Formula & System & Functional & Remark & Result \\
\hline
low-density non-crystalline InGaZnO$_{4}$ (mass density 4.75 g/cm³) & Ga atom (bonded to 4 O at 1.83 to 1.90 Å), quenched, defect-free, sample ID 4 & r2SCAN with semicore states & such values missed their lab check; a learned potential made the glass & gallium-71 quadrupolar coupling C_Q 21.0 MHz \\
amorphous phase of In-Ga-Zn-O with 1:1:2 cation stoichiometry & Ga atom (bonded to 4 O; 3.60 Å from the defect) at interstitial H (charge -1; as a hydroxyl; nearest metals Ga at 2.4 Å, In at 2.6 Å, Zn at 2.9 Å, Ga at 3.1 Å and Ga at 3.3 Å) & r2SCAN & such values missed their lab check; a learned potential made the glass; metals trap two of the electrons, and in HSE06 such forms are almost never as stable as charge +1; includes a lasting rearrangement of the glass; the sign means little, as η is near 1 & gallium-71 quadrupolar coupling C_Q -19.4 MHz; η (EFG) 0.94 \\
amorphous phase of In-Ga-Zn-O with 1:3:2 cation stoichiometry & Ga atom (bonded to 5 O; 2.44 Å from the defect) at an O vacancy holding two H (charge +2; as one H on metal and a hydroxyl; the missing O was bonded to 1 Ga and 3 Zn; nearest metals Ga at 1.7 Å, Zn at 2.1 Å, Zn at 2.2 Å, Zn at 2.7 Å and Ga at 3.0 Å) & HSE06 on r2SCAN geometries & such values missed their lab check; a learned potential made the glass; includes a lasting rearrangement of the glass & gallium-71 quadrupolar coupling C_Q 18.1 MHz \\
amorphous phase of In-Ga-Zn-O with 2:2:1 cation stoichiometry & Ga atom (neighbours O at 1.86, 1.87 and 1.88 Å; H at 1.57 Å; nearest metal Zn at 3.14 Å; 1.57 Å from the defect) at interstitial H (charge -1; as H on metal; nearest metals Ga at 1.6 Å, Ga at 2.4 Å, Zn at 2.5 Å, Zn at 3.0 Å and In at 3.5 Å) & r2SCAN & such values missed their lab check; a learned potential made the glass; usually not the lowest form at this charge; includes a lasting rearrangement of the glass & gallium-71 quadrupolar coupling C_Q -17.1 MHz; η (EFG) 0.70 \\
Ga$_{2}$O$_{3}$ in the amorphous phase & Ga atom (bonded to 4 O; 3.74 Å from the defect) at an O vacancy (charge 0; the missing O was bonded to 3 Ga; nearest metals Ga at 1.5 Å, Ga at 1.6 Å, Ga at 2.2 Å, Ga at 3.4 Å and Ga at 3.5 Å) & r2SCAN & such values missed their lab check; a learned potential made the glass & gallium-71 quadrupolar coupling C_Q 25.6 MHz; η (EFG) 0.14 \\
non-crystalline In-Ga oxide of metal composition In:Ga = 1:5 & Ga atom (bonded to 5 O; 3.92 Å from the defect) at interstitial H (charge -1; as H on metal; nearest metals Ga at 1.6 Å, Ga at 2.0 Å, Ga at 2.4 Å, In at 3.1 Å and Ga at 3.2 Å) & LAK on r2SCAN geometries & such values missed their lab check; a learned potential made the glass; usually not the lowest form at this charge & gallium-71 quadrupolar coupling C_Q -24.0 MHz \\
amorphous In-Ga-Zn oxide (In:Ga:Zn = 1:4:1) & Ga atom (bonded to 4 O at 1.79 to 1.87 Å), defect-free, quenched sample 2 & LAK on r2SCAN geometries & such values missed their lab check; a learned potential made the glass; the sign means little, as η is near 1 & gallium-71 quadrupolar coupling C_Q -15.3 MHz \\
amorphous phase of In-Ga-Zn-O with 5:1:3 cation stoichiometry & Ga atom (bonded to 5 O; 2.50 Å from the defect) at an O vacancy (charge +2; the missing O was bonded to 3 In and 1 Ga; nearest metals In at 2.3 Å, In at 2.3 Å, Ga at 2.5 Å, In at 2.6 Å and In at 3.4 Å) & r2SCAN & such values missed their lab check; a learned potential made the glass & gallium-71 quadrupolar coupling C_Q 18.5 MHz; η (EFG) 0.80 \\
amorphous phase of In-Ga-Zn-O with 4:2:3 cation stoichiometry & Ga atom (bonded to 4 O; 2.62 Å from the defect) at interstitial H (charge +1; as a hydroxyl; nearest metals Zn at 2.5 Å, In at 2.6 Å, Ga at 2.6 Å, In at 3.3 Å and Ga at 3.4 Å) & HSE06 on r2SCAN geometries & such values missed their lab check; a learned potential made the glass; includes a lasting rearrangement of the glass & gallium-71 quadrupolar coupling C_Q 19.7 MHz \\
amorphous phase of In-Ga-Zn-O with 1:3:6 cation stoichiometry & Ga atom (bonded to 4 O at 1.76 to 1.96 Å), quenched, defect-free, sample ID 1 & LAK on r2SCAN geometries & such values missed their lab check; a learned potential made the glass & gallium-71 quadrupolar coupling C_Q -33.2 MHz \\
amorphous phase of In-Ga-Zn-O with 3:1:2 cation stoichiometry & Ga atom (bonded to 5 O at 1.82 to 2.12 Å), quenched, defect-free, sample ID 1 & r2SCAN & such values missed their lab check; a learned potential made the glass & gallium-71 quadrupolar coupling C_Q -17.7 MHz; η (EFG) 0.86 \\